AlH(CH3)2 adsorbed on Al/Ir-terminated IrAl(110) by rev-vdW-DF2 (remark: a bond is so stretched that an adsorbate may be little more than its pieces) → shortest bond from adsorbate Al to surface Ir 2.57 Å, shortest bond from adsorbate Al to surface Al 3.01 Å, shortest bond from adsorbate H to surface Ir 1.64 Å, longest Al-C bond length within the adsorbate 1.99 Å